Computed values

Calculations on Cs3NaAu2AsP (space group Pm) with r2SCAN yield a mean distance between the sodium site and the 15 closest atoms of 3.972 Å.